First-principles data

* m-HfO2, vacancy–strontium defect pair (Vac_O–Sr_Hf), charge -1, spin 1/2, on the O site with 3 Hf at a mean 2.08 Å, about C1 symmetry, nucleus: Sr with 6 O at 2.27 to 2.54 Å, part of the defect, 3.74 Å from the atom with the most spin: HSE06 hybrid DFT (remark: the isotropic part lacks core polarization) strontium-87 hyperfine tensor eigenvalue closest to zero -54.2 MHz, ⁸⁷Sr hyperfine principal value A2 (ordered by magnitude) -54.6 MHz, ⁸⁷Sr hyperfine principal component Azz (largest in magnitude) -74.8 MHz
* hexagonal La2O3 in P-3m1, trigonal, vacancy–strontium defect pair (Vac_O–Sr_La), charge 0, spin 1/2, on the O site with 6 La at a mean 2.73 Å, about Cs symmetry, nucleus: Sr with 6 O at 2.38 to 2.87 Å, part of the defect, 5.65 Å from the atom with the most spin: HSE06 hybrid DFT (remark: the isotropic part lacks core polarization) strontium-87 hyperfine tensor eigenvalue closest to zero -17.2 MHz, ⁸⁷Sr hyperfine principal value A2 (ordered by magnitude) -17.3 MHz, ⁸⁷Sr hyperfine principal component Azz (largest in magnitude) -26.1 MHz